Simulation summary

F on O's site next to a vacancy of Si in α-quartz SiO2 [P3221] (charge -3, atom: Si with 1 F at 1.58 Å and 3 O at 1.61 to 1.63 Å, 1.6 Å from the defect) was studied in DFT (r2SCAN), where its net Bader charge on Si in the ground state equals 3.24 e and its Si Bader charge variation ΔQ with respect to the perfect lattice equals 0.01 e.

Within DFT (r2SCAN), aluminum incorporated on the silicon sublattice (Al_Si) in beta-Si3N4 (charge -1, atom: Si with 4 N at 1.69 to 1.75 Å, 2.9 Å from the defect) is found to have a net Bader charge on Si in the ground state of 3.09 e and a Si Bader charge variation ΔQ with respect to the perfect lattice of 0.01 e.

A Si atom (in H7NSi3; bonded to 2 H and N, and to Si and Ni of the surface) of reacted trisilylamine (split into H7NSi3 (on Ni and Si), H (on Si) and H (on Ni)) on bare (010) surface of NiSi (space group Pnma, b < a and b < c) (adsorbed at an areal density of 0.89/nm²) was studied in r2SCAN on r2SCAN+rVV10 geometries (remark: the thin slab distorts; the surface is metastable, as it has a lower form; other products may be lower), where its net Bader charge of the silicon atom in the ground state equals 1.69 e, its Q_Bader of Si (final state, incl. core-hole charge) equals 0.81 e and its Bader electrons gained by the adsorbate upon core-hole creation (overestimates the charge transfer) equals 1.05.

Within r2SCAN on r2SCAN+rVV10 geometries, a surface Si atom (bonded to 3 Co and 3 Si, and to Cl of the adsorbate; level with the adsorbate-free surface's top heavy atom) beside reacted SiH2Cl2 (split into ClH2Si (on Co and Si) and Cl (on Co and Si)) on pristine CoSi2(111) terminated by a complete Si–Co–Si triple layer (adsorbed at an areal density of 0.91/nm²) (remark: other products may be lower) is found to have a net Bader charge of the silicon atom in the ground state of 0.98 e and a Q_Bader of Si (final state, incl. core-hole charge) of 0.01 e.